First-principles data

rev-vdW-DF2 predicts that diffusion of subsurface N toward the stepped Rh(211) surface (1.4 N nm⁻², initial state: lowest-energy site 2.15–4.3 Å deep, final state: lowest-energy site ≤ 2.15 Å deep) (remark: this method missed its lab check) has an overall barrier (without zero-point energy) of 1.21 eV, a zero-point correction to the barrier of 0 eV and a rate prefactor (300 °C) of 6.1e+12 s⁻¹.

HSE06-D3(BJ)//r²SCAN+rVV10 gives the reaction OH* + H2O2 → OOH* + H2O (surface group's replacement) on wurtzite-phase ZnO(0001) ALD starting surface with 5.6 bridging hydroxyls (OH) per nm² (1.08 nm² simulation cell) (remark: not checked against measurements; no saddle was found; the barrier from the intact adsorbed state is unknown; the polar slab has an unscreened field; the product isn't quite the equation's) an overall barrier (largest rise from any state to a later one, desorption included) of 0.93 eV.

RPBE on rescaled rev-vdW-DF2 geometries gives diffusion of subsurface N toward the stepped Mo(321) surface (adsorbate density 10.8 N nm⁻² (6/cell), subsurface-to-surface path of the weakest-bound atom between its lowest-energy sites, initial depth up to 2.15 Å, remaining adsorbates on the surface) (remark: not checked against measurements; metastable, as a structure with another adatom moved lies lower; a whole plane shifted sideways, so it may depend on the slab's size) an overall barrier (without zero-point energy) of 1.25 eV.

BEEF-vdW on rescaled rev-vdW-DF2 geometries predicts that penetration of atomic oxygen into the silicon-terminated (011) surface of IrSi (cell axes with b < a < c, weakest-bound atom of 10.2 O/nm² adsorbed (8 per cell), the other adatoms kept on the surface, from the most stable surface site into the most stable site within the top 2.15 Å) (remark: not checked against measurements; the layer reconstructs the surface, and other reconstructions may be lower; a whole plane shifted sideways, so it may depend on the slab's size; the highest saddle may be that of a move along the surface; the saddle leads to a state with a displaced host atom) has an overall barrier (without zero-point energy) of 2.68 eV.

HSE06-D3(BJ)//r²SCAN+rVV10 with a ωB97M-V cluster correction gives the etch step (*Si)Ge(OH)3 + H(g) → *Si• + GeH(OH)3(g) (H• breaking the last Ge-Si back bond, from the Ge side) on Si(111) surface with each topmost Si atom bonded to one H atom (lateral cell size: 1.15 nm²) (remark: r2SCAN+rVV10 missed its lab check on barriers; for an etchant aimed at that atom, though a free one may go elsewhere; no saddle was found; semilocal DFT tends to lower or remove radicals' barriers) an overall barrier (largest rise from any state to a later one, desorption included) of 0.35 eV.

rev-vdW-DF2 predicts that outward diffusion of H at the ferromagnetic Ni(111) surface (the most weakly bound atom of an adsorbed layer of 10.5 H atoms/nm² (5 per cell), with the others left on the surface, from its most stable site 2.15 to 4.3 Å deep to that up to 2.15 Å deep) (remark: not checked against measurements) has an overall barrier (without zero-point energy) of 0.44 eV, a zero-point correction to the barrier of 0.05 eV and a rate prefactor (300 °C) of 8.1e+12 s⁻¹.

RPBE//r²SCAN+rVV10 predicts that the ligand transfer F* + Si(CH3)3(NMe2) → NMe2* + SiF(CH3)3, which hands NMe2 to a top In atom (originally bonded to 6 F) on (01-12) InF3 surface (in-plane supercell area: 1.17 nm2) (remark: r2SCAN+rVV10 missed its lab check on barriers; a lower path may exist; includes a rearrangement after desorption) has an overall barrier (largest rise from any state to a later one, desorption included) of 1.35 eV.

HSE06-D3(BJ)//r²SCAN+rVV10 predicts that the reaction O-H* + O-ZrCl3* → (O)2ZrCl2* + HCl (later ligand exchange; following O-H* + ZrCl4 → O-ZrCl3* + HCl; the grafted Zr is bonded to one O and two OH of the surface) on hydroxylated (0001) surface of hexagonal La2O3 with 10.0 OH groups per nm² (1.20 nm² simulation cell) (remark: r2SCAN+rVV10 missed its lab check on barriers; a lower path may exist; may be largely strain; other bonds change too; the path ends above the lowest product, and the step's own rise may be far lower) has an overall barrier (largest rise from any state to a later one, desorption included) of 2.40 eV.

ωB97M-V//r²SCAN+rVV10 gives the reaction O-H* + O-Hf(OH)3* → (O)2Hf(OH)2* + H2O (condensation; following O-H* + HfCl4 → O-HfCl3* + HCl and then O-HfCl3* + H2O → O-HfCl2(OH)* + HCl and then O-HfCl2(OH)* + H2O → O-HfCl(OH)2* + HCl and then O-HfCl(OH)2* + H2O → O-Hf(OH)3* + HCl; the grafted Hf is bonded to one O and two OH of the surface) on α-phase Al2O3(0001) surface after hydroxylation, with an areal density of bridging OH of 15.3 nm⁻² (1.37 nm² simulation cell) (remark: not checked against measurements; the path ends above the lowest product, and the step's own rise may be far lower) an overall barrier (largest rise from any state to a later one, desorption included) of 1.72 eV.

RPBE//r²SCAN+rVV10 gives the etch step (*Si)3CH + OH(g) → (*Si)3C• + H2O(g) (OH• taking H) on 4H-SiC(000-1), with one H on each top C atom (0.98 nm² cell) (remark: r2SCAN+rVV10 missed its lab check on barriers; no saddle was found; on the hexagonally stacked one of this polytype's two terraces; semilocal DFT tends to lower or remove radicals' barriers) an overall barrier (largest rise from any state to a later one, desorption included) of 0.08 eV.

HSE06-D3(BJ)//r²SCAN+rVV10 with a ωB97M-V cluster correction predicts that the reaction O-Y(C5H5)2* + H2O → O-Y(C5H5)(OH)* + CpH (co-reactant's ligand exchange; following O-H* + YCp3 → O-Y(C5H5)2* + CpH; the grafted Y is bonded to one O and one OH of the surface) on α-cristobalite SiO2(101) with a single-silanol density of 4.9 nm⁻² (computational cell spanning 1.63 nm^2) (remark: r2SCAN+rVV10 missed its lab check on barriers; the path ends above the lowest product, and the step's own rise may be far lower) has an overall barrier (largest rise from any state to a later one, desorption included) of 1.86 eV.

BEEF-vdW on rescaled rev-vdW-DF2 geometries predicts that outward hopping of atomic N at the Ru(10-10) facet (10.1 N/nm² adlayer (7/cell), weakest-bound atom, 2.15–4.3 Å deep → subsurface ≤ 2.15 Å deep, most stable site of each range, rest on the surface) (remark: not checked against measurements; the saddle leads to a state with another adatom moved) has an overall barrier (without zero-point energy) of 0.94 eV.

BEEF-vdW on rescaled rev-vdW-DF2 geometries predicts that inward diffusion of H at the Si-terminated hexagonal MoSi2(10-11) surface (the most weakly bound atom of an adsorbed layer of 9.8 H atoms/nm² (7 per cell), with the others left on the surface, from its most stable site up to 2.15 Å deep to that 2.15 to 4.3 Å deep) (remark: not checked against measurements) has an overall barrier (without zero-point energy) of 0.55 eV.

BEEF-vdW on rescaled rev-vdW-DF2 geometries predicts that F diffusion into the Si/Ti-terminated TiSi(210) surface (axes b < c < a, 1.0 F atoms/nm², from its most stable site up to 2.15 Å deep to that 2.15 to 4.3 Å deep) (remark: not checked against measurements; a host atom moved far off its site; the saddle leads to a state with a displaced host atom) has an overall barrier (without zero-point energy) of 1.12 eV.

RPBE//r²SCAN+rVV10 predicts that the ligand transfer F* + Sn(acac)2 → acac* + SnF(acac), which hands acac to a top Ga atom (originally bonded to 5 F) on amorphous GaF3 model (in-plane supercell area: 1.39 nm2) (remark: r2SCAN+rVV10 missed its lab check on barriers; a lower path may exist; a more strongly bound state lies off this path; one site of one small amorphous model) has an overall barrier (largest rise from any state to a later one, desorption included) of 1.16 eV.

rev-vdW-DF2//r²SCAN+rVV10 gives the reaction NH3(g) + C2H5* → NH2* + C2H6(g) (exchange with a surface group; the molecule's H atom bonds to the surface group's C atom, and the rest of the molecule stays on the surface) at a surface Ga atom on otherwise adsorbate-free GaN(11-20) surface (co-adsorbed H on an adjacent N, slab supercell with 1.14 nm² surface area per side) (remark: not checked against measurements; the barrier may be largely the molecule's release from another site; the path ends above the lowest product, and the step's own rise may be far lower) an overall barrier (largest rise from any state to a later one, desorption included) of 1.97 eV.